hcp Lu(0001) on an antifluorite Na2O(111) substrate / r2SCAN+rVV10 / shortest distance across 2.01 Å / interface dipole 2.97 eV
skippenite (Bi2TeSe2) [R-3m], (0001) surface / r2SCAN+D4 / surface energy 0.13 J/m²
GaAsSb (Sb fraction 0.125)–MgS heterointerface, strained to GaAs (110) / HSE06+SOC / hole barrier from the first layer into the second 2.91 eV / calculated first layer's gap 1.07 eV / calculated second layer's gap 4.53 eV
1L-PbO/1L-SbI3 / r2SCAN+rVV10 with HSE06 band edges (remark: this method failed a lab check: barrier for holes) / hole barrier from the lower sheet into the upper -0.979 eV